Calculated properties

pristine (0001) facet of α-phase Al₂O₃, surface Al atom (bonded to 3 O, and to N of the adsorbate; 0.4 Å above the adsorbate-free surface's top heavy atom; one of 3 alike) beside intact adsorbed Al(NMe2)3, surface coverage 0.73 nm⁻²
functional: PBEsol ΔSCF on r²SCAN+rVV10 geometries
remark: its lab check passed, but had no case like this; partly dissociated, with a bond stretched by over 18%; its calibration, in a metal, may not carry over
Al 2p3/2 core ionization energy (relative to the vacuum level of the surface with no adsorbate, calibrated using one experimental peak): 78.24 eV

partially F-terminated AlN(0001) (three F to every four top Al atoms), surface Al atom (bonded to 3 N, and to N of the adsorbate; 1.9 Å below the adsorbate-free surface's top heavy atom) beside intact adsorbed aniline, surface coverage 1.00 nm⁻²
functional: PBEsol ΔSCF on r²SCAN+rVV10 geometries
remark: its lab check passed, but had no case like this; the slab has an unscreened polarization field; the slab's own field lowers the top's lines by roughly 0.55 eV against the substrate's; its calibration, in a metal, may not carry over; a bond of the surface opens
Al 2p3/2 core ionization energy (relative to the vacuum level of the surface with no adsorbate, calibrated using one experimental peak): 79.92 eV